DFT results

With r2SCAN+U+rVV10, we obtain for hexagonal Mo2Cs3I9 (space group P6_3/mmc) an EFG V_zz (Mo) of -0.07 ×10²¹ V/m², an asymmetry parameter of the electric field gradient at Mo of 0.51, a Mo quadrupolar coupling constant C_Q (absolute value) of 0.037 MHz and a highest-frequency Mo NQR line of 0.011 MHz.
With DFT-r2SCAN, we obtain for tetragonal Ga2Pd9Mn (space group P4/mmm) an EFG V_zz (Mn) of 0.22 ×10²¹ V/m², an asymmetry parameter of the electric field gradient at Mn of 0.00, a Mn quadrupolar coupling constant C_Q (absolute value) of 1.72 MHz, a highest-frequency Mn NQR line of 0.515 MHz, an EFG V_zz (Ga) of -0.24 ×10²¹ V/m² and an asymmetry parameter of the electric field gradient at Ga of 0.00.